DFT results

HgZn2S3 in Fdd2 | r2SCANh | magnetic moment: 0.00 μB per atom
YVB4 in Pbam | r²SCAN | magnetic moment: 0.00 μB per atom
ordered Ge$_{0.125}$Si$_{0.875}$ in P$\bar{4}$3m, #215 | r2SCANh | magnetic moment: 0.00 μB per atom
ordered Ga$_{0.75}$Al$_{0.25}$N in Pm, #6 | r2SCAN+rVV10 | magnetic moment: 0.00 μB per atom
PmSe in P63/mmc | r2SCAN+rVV10 (remark: 4f moments left out) | magnetic moment: 0.00 μB per atom
Ag$_{2}$CdSnSe$_{3}$S in Cm, #8 | r2SCAN+rVV10 | magnetic moment: 0.00 μB per atom
Ba$_{2}$Si$_{3}$O$_{8}$ (dibarium trisilicate) in P2$_{1}$/c, #14 | r2SCAN+rVV10 | magnetic moment: 0.00 μB per atom
ZrMnSi$_{2}$ in Immm, #71 | PBEsol | magnetic moment: 0.00 μB per atom
skutterudite Sn$_{3}$Ir$_{2}$S$_{3}$ in R$\bar{3}$, #148 | r²SCAN | magnetic moment: 0.00 μB per atom
Li$_{3}$F$_{2}$ in R$\bar{3}$m, #166 | r2SCAN+rVV10 | magnetic moment: 0.00 μB per atom
TaCuSi in Pnma | r²SCAN | magnetic moment: 0.00 μB per atom
Ca$_{3}$ZnS$_{4}$ in P$\bar{4}$3m, #215 | r²SCAN | magnetic moment: 0.00 μB per atom
Gd$_{3}$As$_{2}$Te in P$\bar{3}$m1, #164 | r²SCAN (remark: the magnetic order is undecided) | magnetic moment: 0.00 μB per atom
NaSnN in P6$_{3}$mc, #186 | HSE06+D3 | magnetic moment: 0.00 μB per atom
SrSeO$_{4}$ (strontium selenate) in I4$_{1}$/a, #88 | r2SCAN+rVV10 | magnetic moment: 0.00 μB per atom
wolframite-type scandium niobate | r2SCAN+rVV10 | magnetic moment: 0.00 μB per atom